formula  symmetry  case  method  result
rhombohedral La4Ba3O9  R3  P replacing O (P_O) (site 3 of 3), 1 out of 18  r2SCAN meta-GGA  length of lattice vector a 6.424 Å; c-axis length 27.46 Å; average bond length at the dopant site (4 nearest neighbors) 3.039 Å; relative change in volume per atom 2.827 %
CaCo4Cu3O12  Im-3  Ti substituting for Co, 1 in 8  r2SCAN meta-GGA  length of lattice vector a 7.147 Å; average bond length at the dopant site (6 nearest neighbors) 1.941 Å; relative change in volume per atom 0.214 %
monoclinic ZnCu2GeS3Te  Cm  Ag replacing Cu (Ag_Cu), 1 out of 8  r2SCAN meta-GGA  length of lattice vector a 7.822 Å; cell parameter along the b axis 7.660 Å; c-axis length 6.757 Å; average bond length at the dopant site (4 nearest neighbors) 2.567 Å; relative change in volume per atom 1.633 %
orthorhombic Cu2GeS3  Imm2  B replacing Ge (B_Ge), 1 out of 5  r2SCAN meta-GGA  length of lattice vector a 3.643 Å; cell parameter along the b axis 10.98 Å; c-axis length 5.287 Å; average bond length at the dopant site (4 nearest neighbors) 1.980 Å; relative change in volume per atom -3.720 %
tetragonal GaLa5Te8  I-4  Sr replacing La (Sr_La) (site 2 of 2), 1 out of 10  r2SCAN meta-GGA  length of lattice vector a 9.712 Å; c-axis length 9.819 Å; average bond length at the dopant site (8 nearest neighbors) 3.441 Å; relative change in volume per atom 0.778 %
InAl5AsSb5  P3m1  -  r2SCAN meta-GGA  length of lattice vector a 8.726 Å; c-axis length 21.31 Å
tetragonal AgAu3Sc2  P4mm  -  r2SCAN meta-GGA  length of lattice vector a 3.544 Å; c-axis length 8.776 Å; density 11.88 g/cc; mean nearest-neighbour (NN) spacing 2.859 Å; shortest interatomic distance 2.834 Å
trigonal Al3Ca3Si2SbO14  P321  F replacing O (F_O) (next to 1 Al and 1 Si), 1 out of 42  HSE06 hybrid DFT  length of lattice vector a 8.029 Å; c-axis length 4.968 Å; average bond length at the dopant site (2 nearest neighbors) 2.072 Å; relative change in volume per atom 1.137 %